Calculated properties

| Crystal | Space group | Functional | Result |
|---|---|---|---|
| Al1 La2 Pd3 Zn4 | P-4m2 | DFT (r2SCAN) | Pd–Zn nearest-neighbor distance 2.57 Å; Zn–Al nearest-neighbor distance 2.58 Å; La–Pd nearest-neighbor distance 3.20 Å |
| Ag4 Ba3 Mg4 | Immm | DFT (r2SCAN) | Mg–Ag nearest-neighbor distance 2.91 Å; Ba–Ag nearest-neighbor distance 3.43 Å |
| MgPd6As2 | C2/m | DFT (r2SCAN) | Pd–As nearest-neighbor distance 2.51 Å; Mg–Pd nearest-neighbor distance 2.63 Å |
| MgMn5S8 | I-4m2 | DFT (r2SCAN) | Mn–S nearest-neighbor distance 2.35 Å; Mg–S nearest-neighbor distance 2.42 Å |
| Li4Ba3Sb4 | Immm | r²SCAN+rVV10 | closest Sb–Sb contact distance 2.83 Å; closest Li–Li contact distance 2.95 Å; Li–Sb nearest-neighbor distance 2.97 Å; Ba–Sb nearest-neighbor distance 3.47 Å; Li–Ba nearest-neighbor distance 3.49 Å |
| BaZrAs | P4/nmm | r²SCAN+rVV10 | Zr–As nearest-neighbor distance 2.82 Å; Ba–As nearest-neighbor distance 3.35 Å |
| ScHfZnIn | P4mm | DFT (r2SCAN) | Hf–Zn nearest-neighbor distance 2.86 Å; Sc–Zn nearest-neighbor distance 2.90 Å; Sc–In nearest-neighbor distance 3.10 Å |
| Ga2 Hf1 Li2 Pt2 Ti1 | P-4m2 | DFT (r2SCAN) | Li–Ga nearest-neighbor distance 2.62 Å; Li–Ti nearest-neighbor distance 2.62 Å; Pt–Ga nearest-neighbor distance 2.65 Å; Ti–Pt nearest-neighbor distance 2.65 Å; Hf–Pt nearest-neighbor distance 2.71 Å |
| Ga2 Mg9 Sr1 | I41/amd | DFT (r2SCAN) | Mg–Ga nearest-neighbor distance 2.89 Å; Sr–Mg nearest-neighbor distance 3.70 Å |
| Br1 Eu4 H1 N2 | R-3m | DFT (r2SCAN) | Eu–N nearest-neighbor distance 2.50 Å; Eu–H nearest-neighbor distance 2.69 Å; Eu–Br nearest-neighbor distance 3.17 Å |
| BaLaMg2In2 | P-3m1 | DFT (r2SCAN) | Mg–In nearest-neighbor distance 2.97 Å; La–Mg nearest-neighbor distance 3.37 Å; Ba–In nearest-neighbor distance 3.88 Å |
| Ca2 Ga7 Mg1 | P-4m2 | DFT (r2SCAN) | closest Ga–Ga contact distance 2.45 Å; Mg–Ga nearest-neighbor distance 2.66 Å; Ca–Ga nearest-neighbor distance 3.25 Å |
| Al2 Cu1 Fe1 Rh4 | P4/mmm | DFT (r2SCAN) | Fe–Rh nearest-neighbor distance 2.57 Å; Rh–Al nearest-neighbor distance 2.57 Å; Rh–Cu nearest-neighbor distance 2.58 Å |
| Tl2GeTe3O12 | R-3m | DFT (r2SCAN) | Ge–O nearest-neighbor distance 1.88 Å; Te–O nearest-neighbor distance 1.88 Å; Tl–O nearest-neighbor distance 2.98 Å |
| Cs1 F5 K2 Mg1 | Immm | DFT (r2SCAN) | Mg–F nearest-neighbor distance 2.01 Å; K–F nearest-neighbor distance 2.62 Å; Cs–F nearest-neighbor distance 3.08 Å |
| Bi2 Hf3 Ir1 Zr3 | P-62m | DFT (r2SCAN) | Hf–Ir nearest-neighbor distance 2.66 Å; Zr–Bi nearest-neighbor distance 3.05 Å |